Calculated properties

Q: What does r2SCAN+rVV10 give for the Ta$_8$Zn (110) surface (I4/mmm, #139)?
A: The surface formation energy is 2.70 J/m².

Task: estimate the r2SCAN+rVV10 result for Al2Si2O7 (P21/c).
Answer: atomic volume 10.3 A^3/atom

Task: estimate the r2SCAN meta-GGA result for the Ta$_7$Nb$_8$IrC$_{16}$ (01$\bar{3}$) surface (P$\bar{1}$, #2).
Answer: surface formation energy 1.55 J/m²

Q: What does HSE06 hybrid DFT give for MgV$_3$O$_6$ (C2/m, #12)?
A: The calculated E$_g$^dir is 1.75 eV.

Q: What does vdW-DF-cx give for Pt2Se3 (R-3m)?
A: The density is 10.58 g/cm^3, the formation energy with respect to competing phases is 6 meV atom⁻¹ and the density of states at the Fermi level is 0.29 per eV per atom.

Q: What does an optimally tuned hybrid (PBE-based) give for SrBe$_2$N$_2$ (I4/mcm, #140)?
A: The tuned percentage of short-range HF exchange is 23.9 % and the position variance ⟨r²⟩ − ⟨r⟩² of the tuning Wannier function is 1.88 Å².

Task: estimate the HSE06 hybrid DFT result for spinel ZnCo$_2$S$_4$.
Answer: calculated E$_g$ 1.73 eV

Task: estimate the r2SCAN meta-GGA result for Ca$_2$NiScPO$_3$ (P4/nmm, #129).
Answer: formation energy -2.61 eV per atom

Q: What does HSE06 hybrid DFT give for NbO2 (P21/c)?
A: The calculated E$_g$^dir is 1.57 eV.

Q: What does HSE06 hybrid DFT give for Sr$_3$Ga$_2$O$_6$ (P2$_1$/c, #14)?
A: The calculated E$_g$^dir is 4.52 eV, the density is 4.38 g/cm^3 and the formation energy with respect to competing phases is 45 meV atom⁻¹.

Q: What does r2SCANh give for FeGaTeO$_6$ (P$\bar{3}$1c, #163)?
A: The calculated E$_g$^dir is 3.08 eV, the density is 6.17 g/cm^3 and the formation energy with respect to competing phases is 76 meV atom⁻¹.

Q: What does r2SCAN meta-GGA give for V$_3$AlC$_2$ (P6$_3$/mmc, #194)?
A: The formation energy is -0.61 eV per atom.